TcIr3Al4 in Pmmm / r²SCAN (remark: the magnetic order is undecided) / largest site-resolved magnetic moment 0.62 μB / μ_0M 0.08 T / magnitude of the spin polarisation of the Fermi-level density of states 30 % / FM stabilisation energy against the most favourable competing order 0.0 meV per magnetic atom
BaYCuSe3 in Cmcm / an optimally tuned hybrid (PBE-based) / tuned fraction of short-range exact exchange 36.1 % / ⟨r²⟩ − ⟨r⟩² of the Wannier function used for tuning 2.66 Å²